Crystal; System; Method; Remark; E_act (adsorbed reactants → TS) [eV]; TS energy relative to isolated reactants [eV]; Backward barrier from the surface-bound products [eV]; Effective activation energy E_a,eff (largest rise from any state to any subsequent state, desorption included) [eV]
amorphous SiO₂ with a surface F coverage of 4.1 nm⁻²; etch step (*O)3SiF + HF(g) + HF(g) → (*O)2SiF2 + *OH + HF(g) (HF breaking the Si-O back bond, with a second HF as the proton's relay), at the Si atom initially bonded to one F (1.56 Å) and three O (1.61, 1.62, 1.64 Å), 1.64 Å bond cleaved, 1.45 nm² surface cell; HSE06-D3(BJ)//r2SCAN+rVV10 with a CCSD(T) cluster correction; "r2SCAN+rVV10 missed its lab check on barriers; one patch of a glass that a learned potential made; one site of one small amorphous model; the surface is metastable, as it has a lower form"; 1.14; 0.56; 2.06; 1.14